{"compound": "Ca5Pd2Ge", "space_group": "Fmmm", "system": "neutral Ca vacancy (site 1 of 3), 32-atom cell, from the pure elements", "method": "r2SCAN", "remark": "doubtful: a label or description may not fit the structure that was computed", "defect formation energy [eV]": 1.05}
{"compound": "MgZn4", "space_group": "C2/m", "system": "neutral Mg vacancy, 30-atom cell, Zn-rich", "method": "PBEsol", "remark": "doubtful", "defect formation energy [eV]": 0.76}